Simulation summary

DFT (LDA) gives germanium-doped tetragonal-phase ZrO2 (P42/nmc), doping level 6.25% of cation sites (εxx = εyy = -3% referred to the polar phase's (001) plane, this phase's own lowest-energy orientation, one SQS realization, Zr30Ge2O64) (remark: not checked against measurements) a smallest pseudocubic lattice constant of 4.848 Å, a length of the middle pseudocubic axis of 5.071 Å and a longest pseudocubic lattice constant of 5.179 Å.

one-shot HSE06 on r2SCAN+rVV10 orbitals and geometries predicts that an unsupported 6-cation-layer (001) slab cleaved from ferroelectric o-Hf0.5Zr0.5O2 (Pca21) (polar c axis, alternating Hf and Zr planes, 1×2 supercell, 2 OH⁻ adsorbed on the positive surface and 2 H⁺ on the negative surface per 53 Å² cell) (remark: not checked against measurements; rough, as the bare film leaves this phase) has a ΔE_rxn per pair of charges added to the faces (clean-slab reference, H2O consumed, exothermic if negative) of -0.978 eV.

DFT-r2SCAN gives a Zn atom (bonded to 5 O; 3.96 Å from the defect) at interstitial H (charge +1; as a hydroxyl; nearest metals In at 2.6 Å, In at 2.7 Å, In at 2.8 Å, Ga at 2.8 Å and In at 2.9 Å) in amorphous In-Ga-Zn oxide (In:Ga:Zn = 3:1:2) (remark: such values missed their lab check; a learned potential made the glass) a C_Q(⁶⁷Zn) of 10.1 MHz and an EFG asymmetry parameter η of 0.54.

DFT-r2SCAN gives an O atom (bonded to 1 In and 3 Zn; 3.26 Å from the defect) at an O vacancy (charge +2; the missing O was bonded to 2 In and 1 Ga; nearest metals In at 2.6 Å, In at 2.6 Å, Zn at 2.8 Å, In at 2.9 Å and Ga at 3.1 Å) in amorphous InGaZnO4 quenched at 270 K/ps (remark: not checked against measurements; a learned potential made the glass; without the cell's charged background, about 0.2 eV higher per unit of positive charge; with the core hole its sign may differ) an initial-state O 1s core-level binding energy shift relative to the O average in the defect-free film of 0.33 eV and an initial-state contribution to the O 1s binding energy shift, referenced to the same atom with no defect present of 0.47 eV.

HSE06 on r2SCAN geometries gives an O atom (bonded to 2 In and 1 Zn; 3.04 Å from the defect) at an O vacancy (charge 0; the missing O was bonded to 1 Ga and 3 Zn; nearest metals Zn at 1.5 Å, Zn at 1.6 Å, Zn at 1.6 Å, Ga at 2.7 Å and In at 3.5 Å) in amorphous phase of In-Ga-Zn-O with 1:2:1 cation stoichiometry (remark: such values missed their lab check; a learned potential made the glass) an oxygen-17 quadrupolar coupling C_Q of 6.32 MHz.

PBE0-D3(BJ)/SMD//B3LYP-D4 gives the aqueous cleavage of the Ge-O bond of Ge(OH)3-OGe(OH)3 (a cluster model of GeO2) by two HF (3 further explicit waters, etchant at 1 mol/L, its parts already together, associative path) (remark: this method missed its lab check) a Gibbs free energy of association of the separated reactants into the reactant complex at 25 °C of 12.5 kJ/mol, a ΔG(separated reactants → TS1) for Ge-F formation with 2 H transfers at 25 °C of 35.2 kJ/mol, a Gibbs free energy at 25 °C of adduct intermediate Int1 referenced to the infinitely separated reactants of 16.4 kJ/mol, a Gibbs free energy of the second intermediate (adduct) relative to the separated reactants at 25 °C of 17.3 kJ/mol, a free energy at 25 °C of the third activated complex (cleavage of the Ge-O bond) with the separated reactants taken as zero of 25.8 kJ/mol and a relative Gibbs energy of the post-reaction complex (25 °C, separated reactants as zero) of 1.9 kJ/mol.

rev-vdW-DF2 gives the reaction CH3CH2CH2CH2* → CH3CH2CH2CH* + H* on Al/Rh-terminated RhAl(110) (remark: not checked against measurements) a ΔE_rxn (species adsorbed separately) of 0.21 eV.

TASK gives an O-Al2 dangling bond near the amorphous-Al2O3/monolayer-MoS2 heterointerface (at a depth of 2.0 Å in amorphous Al2O3 from interface 2) (remark: one site in one model; the same calculation in HSE06 missed its lab check) a trap level Et(0/-1) measured from EV of the MoS2 monolayer of 0.21 eV.

DFT-r2SCAN gives a Ga atom (bonded to 5 O; to 4 O without the defect; 3.63 Å from the defect) at an O vacancy holding one H (charge -1; as H on metal; the missing O was bonded to 2 In and 1 Ga; nearest metals Ga at 1.9 Å, In at 2.2 Å, In at 2.5 Å, In at 3.5 Å and In at 3.7 Å) in amorphous phase of In-Ga-Zn-O with 3:1:1 cation stoichiometry (remark: such values missed their lab check; a learned potential made the glass; it may ionize in a larger cell; metals trap two of the electrons, and in HSE06 such forms are almost never as stable as charge +1) a quadrupole interaction constant C_Q of the ⁷¹Ga nucleus of -10.5 MHz and an EFG asymmetry parameter η of 0.69.

RPBE//rev-vdW-DF2 gives the reaction MoF5* + H* → MoF4* + HF* on Si-terminated Mo3Si(110) (remark: a lower path, on which other bonds change too, may exist) an E_act vs. separately adsorbed reactants of 1.12 eV.

PBE0-D3(BJ)//ωB97X-D3(BJ) predicts that the gas-phase ion-pair formation e⁻ + CF2ClCF2Cl → CF2Cl⁺ + CF2Cl⁻ + e⁻ (parent molecule: 1,2-dichlorotetrafluoroethane) (remark: not checked against measurements) has a thermochemical onset at 0 K of 10.26 eV.

HSE06 on r2SCAN+rVV10 geometries gives a free-standing (011) slab of antipolar orthorhombic (Pbca) ZrO2 with 3 cation layers (clean slab, indexed to a 10.1 × 5.3 × 5.1 Å bulk cell) (remark: not checked against measurements; the film left that phase as it relaxed, and what it became depends on the search) a slab energy in excess of the bulk crystal divided by the total area of both surfaces of 1.300 J m⁻², an energy with respect to the bulk monoclinic (P21/c) phase of 1051.3 meV per cation and an absolute vacuum-level difference between the two surfaces of 0.01 eV.

rev-vdW-DF2//r2SCAN+rVV10 predicts that the reaction Ca(CH3)* + F* + Al(CH3)3(g) → Ca(CH3)2* + AlF(CH3)2(g) at a top Ca atom (originally bonded to 7 F) on (111) facet of CaF2 (simulation cell with a 1.52 nm² cross-section parallel to the surface) (remark: not checked against measurements) has an energy change on ligand uptake of 1.05 eV.

DFT-r2SCAN predicts that an O atom (bonded to 2 In, 1 Ga and 1 Zn; 2.84 Å from the defect) at an O vacancy (charge 0; the missing O was bonded to 2 In, 1 Ga and 1 Zn; nearest metals Ga at 1.7 Å, In at 2.0 Å, In at 2.2 Å, Zn at 2.2 Å and Zn at 3.1 Å) in amorphous phase of In-Ga-Zn-O with 2:1:1 cation stoichiometry (remark: such values missed their lab check; a learned potential made the glass; it may ionize in a larger cell) has an oxygen-17 quadrupolar coupling C_Q of -2.87 MHz and an EFG asymmetry parameter η of 0.39.

r2SCAN+rVV10 predicts that Mg in an interstitial position (Mg_i) in 2H-MoTe2 has a Bader charge on Mg for defect charge state q = +2 of 1.62 e, a Bader charge on Mg for defect charge state q = +1 of 1.57 e and a Bader charge on Mg for defect charge state q = 0 of 1.53 e.

HSE06 (relaxed in HSE06) + transition-state theory with r2SCAN prefactors predicts that H interstitial in amorphous Ga-Zn-O (Ga:Zn = 1:1) (remark: a learned potential made the glass; the activation energy is too high, to judge by measurements) has a standard deviation over samples of the activation energy of the defect's diffusivity at charge +1, 100 to 400 °C of 0.12 eV.

r2SCAN+rVV10 predicts that a C atom (in C16H36MgN4; bonded to 3 H and C; C-C 1.50 Å; one of 2 alike) of reacted bis(N,N'-diisopropylacetamidinato)magnesium (turned into C16H36MgN4 (with H2 from the slab, on O)) on (101) face of alpha-cristobalite SiO2 carrying 4.9 hydroxyls per square nanometre as single silanols (adsorbed at an areal density of 0.61/nm²) (remark: other products may be lower) has a d_min(C–H) of 1.08 Å, a longest C-H bond distance of 1.09 Å and a perpendicular height above the outermost heavy atom of the adsorbate-free substrate of 3.4 Å.

optB88-vdW//r2SCAN+rVV10 gives the reaction N-H* + Mo(MeCp)(CO)2(NO) → N-Mo(CO)2(NO)* + MeCpH (Mo(MeCp)(CO)2(NO) = dicarbonyl(methylcyclopentadienyl)(nitrosyl)molybdenum) on amorphous Si3N4 with 4.3 NH2 and 4.3 NH per nm² (1.16 nm² cell) (remark: r2SCAN+rVV10 missed its lab check on barriers; its edge-sharing tetrahedra may be unusually reactive; one patch of a glass that a learned potential made; the slab has a lower form) an activation barrier from the adsorbed state of 1.45 eV and an apparent barrier (transition state vs. separated reactants) of 0.45 eV.

LC-ωPBE-D3(BJ)/SMD//B3LYP-D4 with no outer waters predicts that the conversion of singlet distorted octahedral [NbO(NH3)(OH)3(H2O)] to singlet trigonal bipyramidal [NbO(NH3)(OH)3] in aqueous solution (balanced with H2O(l)) (remark: not checked against measurements) has a Gibbs energy change under standard-state conditions at 25 °C of -2.3 kJ/mol.

CCSD(T)//ωB97X-D3(BJ) gives the vapor-phase conversion of PtCl2(CO) into PtHCl3(CO) via HCl oxidative addition (remark: the same calculation in ωB97M-V missed its lab check on transition metals' reaction enthalpies) a reaction enthalpy ΔHr (298 K) of -1.2 kJ/mol.

optB88-vdW//rev-vdW-DF2 predicts that CH3CHCH2 adsorption on Ru/Si-terminated CsCl-type RuSi(110) (remark: the same calculation in rev-vdW-DF2 missed its lab check) has an adsorption energy (negative values indicate binding) of -0.89 eV and an E_f (vs. CH4(g), H2(g)) of 1.91 eV.

r2SCAN + defect scattering theory gives substitutional Al on the Ti site (Al_Ti) in TiSi2 (Cmcm) (remark: not checked against measurements) a Δρ0,avg/c in the dilute limit of 44.5 μΩ cm per at.%, a dρ_0,a/dc (c → 0) of 34.7 μΩ cm per at.%, a dilute-limit defect resistivity per at.% for current along b of 77.5 μΩ cm per at.% and a Δρ0,c per at.% in the dilute limit of 21.4 μΩ cm per at.%.

r2SCAN ΔSCF on HSE06 geometries gives a Si atom (bonded to 3 O at 1.64 to 1.65 Å and 1 Si at 2.62 Å; 1.3 Å from the defect's centre; 3.1 Å into the amorphous SiO2 from the interface) at an O vacancy (charge 0; 3.0 Å into the amorphous SiO2 from the interface) in a stack of SiO2 on Si0.75Ge0.25(001) strained to Si (remark: atoms' shifts narrowly missed their lab check; one small model of the interface; the alloy is an ordered stand-in; a final state kept from drawing electrons into an empty level; the frozen core made Si's shifts 12% too large in test molecules) a Si 2p core-level shift relative to the same atom in the defect-free structure of -0.70 eV.

binary-encounter-Bethe (BEB) theory on Hartree-Fock orbitals with an ωB97M-V threshold predicts that gaseous WSCl2 (name: dichlorosulfidotungsten) (remark: not checked against measurements; Hartree-Fock's electronic state may differ from DFT's; a ground state's spin is unsure) has an electron-impact total ionization cross section (TICS) at 70 eV of 13.7 Å², an electron-impact total ionization cross section (TICS) at 100 eV of 13.2 Å², an electron-impact total ionization cross section (TICS) at 200 eV of 10.2 Å², an electron-impact total ionization cross section (TICS) at 500 eV of 5.90 Å² and an electron-impact total ionization cross section (TICS) at 1000 eV of 3.55 Å².

CCSD(T)//ωB97X-D3(BJ) gives the gas-phase ligand exchange TaCl5 + SiH2I2 → TaCl4I + SiH2ClI (remark: not checked against measurements) a reaction enthalpy ΔHr (298 K) of -3.3 kJ/mol.

HISS gives interstitial C in 4H-SiC (P63mc) (net spin 2 μB at charge 0 and 1 μB at charge -1, in a metastable form at charge -1) (remark: the spin is unsure; this method missed its lab check) a charge-state transition level (−/0) referenced to the VBM of 3.23 eV and a charge-state transition level (−/0) under the CBM of 0.45 eV.

r2SCAN+rVV10 gives Ta(NtBu)(NEt2)3 adsorbed on Ru(0001), with a full layer of H in fcc hollows (adsorbed as the whole molecule, 0.63 per square nanometre) (remark: at best metastable, as a reacted form is lower in r2SCAN+rVV10) a net Bader charge of the adsorbate of 0.08 e and a change in work function on adsorption (ΔΦ) of -0.62 eV.

r2SCAN+rVV10 gives monoclinic (P21/c) ZrO2 with Sr on 6.25% of the cation sites and Mo on 6.25% of the cation sites (stress-free, one quasi-random Zr28Sr2Mo2O64 cell) (remark: not checked against measurements) a smallest pseudocubic lattice constant of 5.145 Å, a length of the middle pseudocubic axis of 5.261 Å and a longest pseudocubic lattice constant of 5.287 Å.

RPBE//r2SCAN+rVV10 predicts that the reaction H2 → H* + H* on clean (111) facet of Ir (cell footprint 1.02 nm²) (remark: not checked against measurements) has a reaction energy from the separated reactants to the adsorbed products of -0.47 eV.

r2SCAN-D4//ωB97X-D3(BJ) predicts that gaseous InHCl2 (name: dichlorohydridoindium) (remark: not checked against measurements) has a vertical IE of 10.73 eV, an adiabatic ionization energy (AIE) of 10.30 eV, a vertical first electron affinity of 0.55 eV, an AEA of 1.82 eV and a vertical detachment energy (VDE) of the anion of 2.78 eV.

r2SCAN+rVV10 predicts that a free-standing (100) film of 8 cation layers cut from anatase (I41/amd) TiO2 (2×1 cell, with 2 × (O replaced by 2 F) on each face per 72 Å² cell) (remark: not checked against measurements) has a ⟨M–O⟩ bond length of 3-coordinated surface O atoms of 1.97 Å and a ⟨q_Bader⟩ of surface O_3c of -1.20 e.

BEEF-vdW on rescaled rev-vdW-DF2 geometries gives Cu(100) with one top-layer Cu atom replaced by N (off-site relaxation of N) (remark: the same calculation in rev-vdW-DF2 missed its lab check on pure metals) a substitution energy of N for Cu (N referenced to gas-phase NH3 minus 3/2 H2, Cu to solid Cu) of 2.33 eV and a ΔE_seg (this site minus the equivalent site at 5.4 Å depth) of -1.24 eV.